Simulation summary

According to LAK on r²SCAN geometries, an In atom (neighbours O at 2.06, 2.08, 2.10, 2.21 and 2.40 Å; nearest metal Ga at 3.00 Å; 4.39 Å from the defect) at an O vacancy holding one H (charge 0; as H on metal; the missing O was bonded to 2 In and 1 Ga; nearest metals In at 1.9 Å, Ga at 2.0 Å, In at 2.2 Å, Zn at 3.9 Å and Zn at 3.9 Å) in amorphous InGaZnO4 of low density (5.53 g/cm³) (remark: not checked against measurements; a learned potential made the glass; the isotropic part lacks core polarization; this form is never the stable one in HSE06) has an isotropic hyperfine parameter a for In-115 of 77.0 MHz, a weakest principal hyperfine coupling to the indium-115 nucleus of 76.0 MHz, a principal hyperfine parameter Aii of ¹¹⁵In (second largest in magnitude) of 77.0 MHz and a strongest principal hyperfine coupling to the indium-115 nucleus of 78.0 MHz.